First-principles data

When Nb2 Ni1 S4 Se1 in Cmcm, No. 63 is calculated with r²SCAN+rVV10, the plasma frequency is 1.08 eV, the rms Fermi velocity is 2.04 ×10⁵ m/s, the resistivity times mean free path is 94.9 ×10⁻¹⁶ Ω m², the lowest plasma frequency is 0.27 eV, the highest plasma frequency is 1.65 eV and the resistivity times mean free path along best axis is 42.6 ×10⁻¹⁶ Ω m².

When Ag2 Ba1 Mg10 in Fmmm, No. 69 is calculated with DFT (r2SCAN), the plasma frequency is 4.45 eV, the rms Fermi velocity is 5.80 ×10⁵ m/s, the resistivity times mean free path is 16.0 ×10⁻¹⁶ Ω m², the lowest plasma frequency is 4.02 eV, the highest plasma frequency is 4.85 eV and the resistivity times mean free path along best axis is 14.6 ×10⁻¹⁶ Ω m².

When Nb1 Pt2 Ru1 in P4/mmm, No. 123 is calculated with DFT (r2SCAN), the plasma frequency is 4.81 eV, the rms Fermi velocity is 4.48 ×10⁵ m/s, the resistivity times mean free path is 10.6 ×10⁻¹⁶ Ω m², the lowest plasma frequency is 4.36 eV, the highest plasma frequency is 5.58 eV and the resistivity times mean free path along best axis is 7.88 ×10⁻¹⁶ Ω m².

We ran DFT (r2SCAN) on CaSc3Rh4 in R-3m and found that its plasma frequency is 5.21 eV, its rms Fermi velocity is 7.39 ×10⁵ m/s, its resistivity times mean free path is 14.3 ×10⁻¹⁶ Ω m², its lowest plasma frequency is 5.13 eV, its highest plasma frequency is 5.36 eV and its resistivity times mean free path along best axis is 13.7 ×10⁻¹⁶ Ω m².

When Ca6 In1 Mg3 in P2_1/m, No. 11 is calculated with DFT (r2SCAN), the plasma frequency is 2.43 eV, the rms Fermi velocity is 3.26 ×10⁵ m/s, the resistivity times mean free path is 29.9 ×10⁻¹⁶ Ω m², the lowest plasma frequency is 2.16 eV, the highest plasma frequency is 2.62 eV and the resistivity times mean free path along best axis is 25.4 ×10⁻¹⁶ Ω m².

We ran DFT (r2SCAN) on Nb1 Pd1 Pt6 in Fmmm, No. 69 and found that its plasma frequency is 3.93 eV, its rms Fermi velocity is 3.87 ×10⁵ m/s, its resistivity times mean free path is 14.1 ×10⁻¹⁶ Ω m², its lowest plasma frequency is 3.20 eV, its highest plasma frequency is 4.99 eV and its resistivity times mean free path along best axis is 10.2 ×10⁻¹⁶ Ω m².

When Al2 Au3 Ni1 Zr2 in P3m1, No. 156 is calculated with DFT (r2SCAN), the plasma frequency is 2.98 eV, the rms Fermi velocity is 3.76 ×10⁵ m/s, the resistivity times mean free path is 23.0 ×10⁻¹⁶ Ω m², the lowest plasma frequency is 1.77 eV, the highest plasma frequency is 3.43 eV and the resistivity times mean free path along best axis is 18.3 ×10⁻¹⁶ Ω m².

When B4 Fe1 Nb1 in Pbam, No. 55 is calculated with DFT (r2SCAN), the plasma frequency is 2.67 eV, the rms Fermi velocity is 2.48 ×10⁵ m/s, the resistivity times mean free path is 18.5 ×10⁻¹⁶ Ω m², the lowest plasma frequency is 2.30 eV, the highest plasma frequency is 3.09 eV and the resistivity times mean free path along best axis is 14.7 ×10⁻¹⁶ Ω m².

When NaCl-type DySb is calculated with r²SCAN+rVV10, the plasma frequency is 2.48 eV, the rms Fermi velocity is 7.77 ×10⁵ m/s and the resistivity times mean free path is 63.4 ×10⁻¹⁶ Ω m².

When As1 Ba1 Pd2 in I4_1/amd, No. 141 is calculated with r²SCAN+rVV10, the plasma frequency is 2.77 eV, the rms Fermi velocity is 5.35 ×10⁵ m/s, the resistivity times mean free path is 36.6 ×10⁻¹⁶ Ω m², the lowest plasma frequency is 2.02 eV, the highest plasma frequency is 3.08 eV and the resistivity times mean free path along best axis is 31.3 ×10⁻¹⁶ Ω m².

When Mn4 Sc1 V1 in R3m, No. 160 is calculated with DFT (r2SCAN), the plasma frequency is 3.02 eV, the rms Fermi velocity is 2.77 ×10⁵ m/s, the resistivity times mean free path is 16.9 ×10⁻¹⁶ Ω m², the lowest plasma frequency is 2.99 eV, the highest plasma frequency is 3.08 eV and the resistivity times mean free path along best axis is 15.7 ×10⁻¹⁶ Ω m².

We ran DFT (r2SCAN) on Ni1 Pt2 Ti3 in Cmmm, No. 65 and found that its plasma frequency is 4.53 eV, its rms Fermi velocity is 4.15 ×10⁵ m/s, its resistivity times mean free path is 10.6 ×10⁻¹⁶ Ω m², its lowest plasma frequency is 3.91 eV, its highest plasma frequency is 5.37 eV and its resistivity times mean free path along best axis is 8.06 ×10⁻¹⁶ Ω m².

When Cu1 Fe1 O1 in P4/nmm, No. 129 is calculated with DFT (r2SCAN), the plasma frequency is 0.82 eV, the rms Fermi velocity is 1.75 ×10⁵ m/s, the resistivity times mean free path is 160 ×10⁻¹⁶ Ω m², the lowest plasma frequency is 0.68 eV, the highest plasma frequency is 1.03 eV and the resistivity times mean free path along best axis is 150 ×10⁻¹⁶ Ω m².

When C4 Ta1 Zr3 in Pm-3m, No. 221 is calculated with DFT (r2SCAN), the plasma frequency is 5.03 eV, the rms Fermi velocity is 7.88 ×10⁵ m/s and the resistivity times mean free path is 15.4 ×10⁻¹⁶ Ω m².

When Ag5 Al5 Ca2 in Pmmm, No. 47 is calculated with DFT (r2SCAN), the plasma frequency is 4.76 eV, the rms Fermi velocity is 7.03 ×10⁵ m/s, the resistivity times mean free path is 16.7 ×10⁻¹⁶ Ω m², the lowest plasma frequency is 4.32 eV, the highest plasma frequency is 5.47 eV and the resistivity times mean free path along best axis is 13.4 ×10⁻¹⁶ Ω m².

We ran DFT (r2SCAN) on Ni7Pd in P-6m2 and found that its plasma frequency is 6.22 eV, its rms Fermi velocity is 3.53 ×10⁵ m/s, its resistivity times mean free path is 5.96 ×10⁻¹⁶ Ω m², its lowest plasma frequency is 5.86 eV, its highest plasma frequency is 6.39 eV and its resistivity times mean free path along best axis is 5.48 ×10⁻¹⁶ Ω m².